DFT results

Crystal  Space group  System  Functional  Remark  Result
ferroelectric orthorhombic hafnium(IV) oxide  -  He interstitial migration, path: the lowest for long-range travel along one line, charge 0  HSE  a rival form or path lies close; not checked against measurements  activation volume for migration (positive when the barrier increases with pressure) 4.8 Å3; strain derivative of the migration barrier for biaxial strain in the (001) plane (tensile positive) -177 meV/%; strain derivative of the migration barrier for uniaxial stress along [100] (tensile strain positive) -79 meV/%
4H-SiC  P63mc  Ge migration by the vacancy mechanism, path: the lowest for long-range travel within one plane, on Si's site, paired with a vacancy of Si, charge -2  HSE  a rival form or path lies close; the pair may not be bound; not checked against measurements  activation volume for migration (positive when the barrier increases with pressure) -1.1 Å3